Calculated properties

B2GP-PLYP-D3(BJ)//ωB97X-D3(BJ) run on gas-phase SnH2F fragmenting into SnHF and atomic hydrogen (remark: not checked against measurements) finished: bond dissociation energy at 0 K = 1.42 eV
LAK on r2SCAN geometries run on a-InGaZnO (In:Ga:Zn = 1:1:2), O atom (bonded to 1 In, 1 Ga and 2 Zn; 3.04 Å from the defect) at an O vacancy (charge 0; the missing O was bonded to 1 Ga and 2 Zn; nearest metals Ga at 1.5 Å, Zn at 1.6 Å, Zn at 1.7 Å, Zn at 3.2 Å and Ga at 3.3 Å) (remark: such values missed their lab check; a learned potential made the glass) finished: quadrupole coupling C_Q of ¹⁷O = 2.91 MHz
r2SCAN ΔSCF on HSE06 geometries run on Al2O3 film on the Al0.25Ga0.75N(0001) substrate, O atom (bonded to 3 Al at 1.76 to 1.86 Å; 2.9 Å from the defect's centre; 1.3 Å into the amorphous Al2O3 from the interface at the N face (000-1) of Al0.25Ga0.75N) at an O vacancy (charge 0; 3.9 Å into the amorphous Al2O3 from the interface at the N face (000-1) of Al0.25Ga0.75N) in a stack (remark: atoms' shifts narrowly missed their lab check; one small model of the interface; the glass has partly ordered) finished: core-level O 1s binding-energy shift (relative to the mean line inside the amorphous Al2O3 without the defect) = 0.24 eV
HSE run on diamond cubic Si (Fd-3m), Cd on Si's site, charge 0, spin 1, about C3v symmetry, nucleus: Si with 4 Si at 2.36 Å, 5.84 Å from the atom with the most spin, mean of 6 alike (remark: the ground state is unsure; the isotropic part lacks core polarization) finished: principal ²⁹Si hyperfine value (smallest in size) = -1.82 MHz, principal ²⁹Si hyperfine value (middle in size) = -1.97 MHz, principal ²⁹Si hyperfine value (largest in size) = -5.27 MHz
ωB97M-V without VV10//ωB97X-D3(BJ) run on gaseous MgH2, name: magnesium dihydride (remark: not checked against measurements) finished: mean static electronic polarizability = 5.13 Å³
harmonic transition-state theory on optB88-vdW//rev-vdW-DF2 run on bond-breaking step NH3* → NH2* + hydrogen adatom on ruthenium (10-15) with a preadsorbed C2H5 density of 5.9 nm⁻², 1.35 nm² surface supercell (remark: the same calculation in rev-vdW-DF2 missed its lab check on clean surfaces' barriers; the layer rearranges into a lower form than its reference; the layer has a lower arrangement that the search missed; the layer rearranges into a higher form than its reference, and a lower one may exist; the search may have missed a lower arrangement of the layer) finished: log10 of the backward rate constant in s⁻¹ (300 °C, per site at unit coverages) = 2.0
r2SCAN+rVV10 run on In dangling bond (back-bonded to two P and one O) near the Al2O3/In-terminated InP(001) interface, 0.4 Å into the InP from interface 2, the lower cation-terminated (001) face of InP against Al2O3, total charge 0, reaction: among the atoms of In• + HF, a step that breaks In-O, In-O, Al-O and O-H and forms In-O, In-O, In-O and O-H (remark: one path at one site in one model; not checked against measurements) finished: reaction energy from separated reactants to separated products = 0.61 eV
r2SCAN+rVV10 run on isolated slab with 16 metal-atom layers built from bulk P42/nmc ZrO2 in the (100) orientation, pristine surface, indexed using lattice parameters 3.6, 3.6 and 5.2 Å (remark: this method missed its lab check) finished: change from the bulk in the spacing between cation layers 1 and 2 (counted from the surface, mean of both faces) = -32.8 %, change from the bulk in the spacing between cation layers 2 and 3 (counted from the surface, mean of both faces) = 31.8 %, change from the bulk in the spacing between cation layers 3 and 4 (counted from the surface, mean of both faces) = -17.0 %, change from the bulk in the spacing between cation layers 4 and 5 (counted from the surface, mean of both faces) = 12.4 %, change from the bulk in the spacing between cation layers 5 and 6 (counted from the surface, mean of both faces) = -7.4 %, change from the bulk in the spacing between cation layers 6 and 7 (counted from the surface, mean of both faces) = 5.2 %
transition-state theory on ωB97M-V//PBE0-D3(BJ) run on the gas-phase reaction Zr(nBu)(NMe2)3 → ZrH(NMe2)3 + C4H8, C4H8: 1-butene (remark: not checked against measurements) finished: log10 of the high-pressure rate constant in s⁻¹ (200 °C) = -1.5, log10 of the high-pressure rate constant in s⁻¹ (300 °C) = 1.0, log10 of the high-pressure rate constant in s⁻¹ (400 °C) = 2.8
HSE06 on r2SCAN+rVV10 geometries run on ilmenite polymorph of NaTaO3, R-3, stress-free (remark: not checked against measurements; the ilmenite-type cell's phonons weren't tested) finished: theoretical band gap = 6.4 eV
optB86b-vdW run on AbA-CaC-AbA-BaB stacking polytype of 4-layer WSe2, stacking listed bottom to top, anions in uppercase (remark: not checked against measurements) finished: mean electrostatic potential at layer 2's atoms minus layer 1's (from the bottom) = 57.1 mV, mean electrostatic potential at layer 3's atoms minus layer 2's (from the bottom) = -48.6 mV, mean electrostatic potential at layer 4's atoms minus layer 3's (from the bottom) = -9.7 mV
r2SCAN+rVV10 run on EtCOOH adsorbed on amorphous HfO2 with 6.7 OH per nm², non-dissociative adsorption, θ = 0.84 nm⁻² (remark: one small patch, and a learned potential made the glass) finished: net Bader charge on the adsorbate = -0.03 e, vacuum level shift on adsorption = -0.17 eV
r2SCAN+rVV10 run on Lu-doped tetragonal (P42/nmc) ZrO2 with Lu on 12.5% of cation sites and compensating vacancies on 3.12% of O sites, σ = 0, single SQS configuration, Zr28Lu4O62 finished: volume per cation site = 33.60 Å³
r2SCAN on rescaled PBEsol geometries run on Pt (Fm-3m), free-standing 1.18 nm thick (100) film, 6 atomic layers, 300 K, current along [011] (remark: not checked against measurements) finished: ballistic conductance per width (Fermi level shifted by -0.2 eV) = 26.6 G₀/nm, ballistic conductance per width (Fermi level shifted by -0.1 eV) = 25.3 G₀/nm, ballistic conductance per width (Fermi level shifted by +0.1 eV) = 20.7 G₀/nm, ballistic conductance per width (Fermi level shifted by +0.2 eV) = 19.5 G₀/nm
HSE06 ΔSCF on r2SCAN geometries run on c-BN, H(i) center, charge +1, atom: B with 1 H at 1.40 Å and 3 N at 1.46 to 1.51 Å, 1.4 Å from the defect (remark: such values missed their lab check, which had only other elements) finished: core-level B 1s binding-energy shift (relative to the perfect crystal) = 1.94 eV
r²SCAN run on sapphire (Al2O3), V(Al) center, spin magnetic moments of 1 and 0 μB in charge states -2 and -3, respectively (remark: less sure for a partly filled level; such barriers missed their lab check, and real ones can be far lower) finished: Marcus capture barrier (hole capture at charge -3) = 0.22 eV
rev-vdW-DF2 run on Ir(cyclo[CH2CHCHCHCHCH])(MeCp) adsorbed on Ir(211) (remark: this method missed its lab check; a pose with a barely broken bond is lower; some starts fell apart, so it may be short-lived) finished: formation energy (against Ir(s), CH4(g) and H2(g)) = 8.20 eV
HSE06-D3(BJ)//r2SCAN+rVV10 run on a-SiO2 with 4.1 Si-CH3 groups/nm², etch step (*O)2Si(CH3)2 + HCl(g) → (*O)2SiCl(CH3) + CH4(g) (HCl replacing CH3), at the silicon atom that originally has 1.64 and 1.65 Å Si-O bonds and 1.84 and 1.85 Å Si-C bonds, losing the 1.84 Å bond, 1.45 nm² per cell (remark: one patch of a glass that a learned potential made; one site of one small amorphous model) finished: theoretical gap of the thin slab with its surface states (before the step) = 6.96 eV, highest occupied level of the slab (before the step, relative to vacuum) = -7.94 eV, lowest unoccupied level of the slab (before the step, relative to vacuum) = -0.98 eV, theoretical gap of the thin slab with its surface states (at the transition state) = 5.61 eV
r2SCAN on r2SCAN+rVV10 geometries run on silicon-rich a-SiN:H ([H] = 13 at.%, cell composition Si52N56H16), reaction Si-N + H2O → Si-OH + H-N of one molecule with one Si-N bond, minimum from a search over such bonds (remark: the same calculation in r2SCAN+rVV10 missed its lab check on reaction energies; the glass is a bond-switching model; includes a lasting rearrangement of the glass) finished: reaction energy (from the free gas and the empty glass, negative if favourable) = -1.06 eV
PBE0-D3(BJ) run on gaseous SiF4(C2H4) finished: dipole moment = 0.45 D, HOMO energy = -8.12 eV, theoretical HOMO-LUMO gap = 7.73 eV, zero-point energy = 169.4 kJ/mol, standard entropy at 298 K = 412 J/(mol K), harmonic wavenumber of the strongest infrared band = 1027 cm-1
ωB97X-D3(BJ) run on gaseous W(O)Me⁻, triplet, anion of: methyloxotungsten finished: zero-point energy = 0.972 eV, lowest harmonic wavenumber = 90 cm-1, highest harmonic wavenumber = 3110 cm-1
LAK on r2SCAN geometries run on underdense amorphous InGaZnO4 of density 5.53 g/cm³, O atom (bonded to 1 In, 1 Ga and 1 Zn at 1.85 to 2.06 Å), melt-quench model no. 8, without defects (remark: such values missed their lab check; a learned potential made the glass) finished: quadrupole coupling C_Q of ¹⁷O = 4.46 MHz
r²SCAN run on RuAl (Pm-3m), isolated [100] nanowire with a diameter of 0.48 nm, made, modeled as a periodic Al2Ru2 cell of 4 atoms (remark: a lower magnetic state may have been missed) finished: density of states at the Fermi level = 0.770 states/(eV atom)
GGA-PBEsol run on rock-salt TiC (Fm-3m), Cu on Ti's site (remark: not checked against measurements) finished: change in formation energy at a hydrostatic volume change of -1.5% = -24 meV, change in formation energy at a hydrostatic volume change of +1.5% = 19 meV, change in formation energy at -2% biaxial strain in the (001) plane = -116 meV, change in formation energy at +2% biaxial strain in the (001) plane = -21 meV, change in formation energy at -1% strain under uniaxial stress along [100] = -20 meV, change in formation energy at +1% strain under uniaxial stress along [100] = -3 meV